At the the RPA on a reaction (on r²SCAN's orbitals) level, Ag2 Cu1 Te4 V1 (P-42m, No. 111) shows a −ΔE_RPA for O2 uptake of 7.19 eV per molecule.
At the PET-MAD, harmonic, on a structure that the potential relaxed and DFT didn't level, Ag1 Sc1 Se5 Zn3 (P3m1, No. 156) shows a frequency of the softest zone-centre optic mode with a machine-learning interatomic potential (negative when imaginary) of 28 1/cm, a MLIP highest zone-center phonon frequency without the non-analytical correction of 282 1/cm, a phonon ω_min over cell-doubling q (ML potential, < 0 if imaginary) of 17 1/cm, a largest imaginary phonon frequency from a machine-learning potential (given as negative, 0 if none) of 0 1/cm, a highest phonon frequency from a machine-learned interatomic potential of 284 1/cm and a MLIP-predicted mean phonon wavenumber of 144 1/cm.
At the r²SCAN+U level, Cs4 Cu5 F24 Ga1 Li2 (P2/m, No. 10) shows a volume per atom of 14.4 Å³/atom.
At the r²SCAN+rVV10 level, Al2 Mo1 Se4 (P-1, No. 2) shows a ΔE_f of -0.82 eV atom⁻¹.
According to DFT-r2SCAN, the (100) Ga1 Mo1 N4 Zn2 surface (Pmn2_1, No. 31) has a surface energy per unit area of 0.77 J/m².
At the DFT-HSE06 level, RaBiO3 (I4/m) shows a calculated band gap E_g of 0.47 eV.
According to DFT-r2SCAN, Al9 Ca1 Sn5 (P3, No. 143) has a ΔE_f of 0.03 eV atom⁻¹.
According to DFT-r2SCAN, Hf2 Ni9 Zr1 (R-3m, No. 166) has a modulus of rigidity of 89 GPa and an elastic modulus (E) of 232 GPa.
According to DD-RSH-CAM with spin-orbit coupling, LaF3 (Fm-3m) has a calculated DD-RSH-CAM E_g(min. direct) − E_g(fundamental) of 0.00 eV.
According to r²SCAN+rVV10, Nb2 Te5 Zn2 (Fdd2, No. 43) has a volume per atom of 26.4 Å³/atom.
According to r²SCAN+DMFT at 600 K with a fixed double counting, Fe4 Hf2 Sc1 Sn4 Ti1 (Pm, No. 6) (double counting: fixed, bands: r2scan, kelvin: 600) has a percentage of magnetic-ion-derived states at the poorer edge of the DMFT gap E_g, reported as 0 if E_g is zero or set by a wide band of 0.00 %.
According to r²SCAN+rVV10, Al1 Cu1 P1 Y1 (P4/nmm, No. 129) has a volume per atom of 18.8 Å³/atom.
At the r²SCAN+U level, YCoO3 (Pnma) shows a density ρ of 6.35 g/cc.
At the r²SCAN+DMFT at 600 K with a fixed double counting, paramagnetic level, Ni2Rh2Zn (I4/mmm) (double counting: fixed, bands: r2scan, kelvin: 600) shows a band gap of the paramagnetic state from DMFT of 0.0 eV and a largest single-axis instantaneous local moment from dynamical mean-field theory of 1.16 μ_B.
At the DFT-HSE06 level, Ba2 La1 O6 Ta1 (Fm-3m, No. 225) shows a calculated minimum direct energy gap of 4.97 eV.
According to DFT-r2SCAN, Ge1 La3 Pd3 (Imm2, No. 44) has a ΔE_f of -0.88 eV atom⁻¹.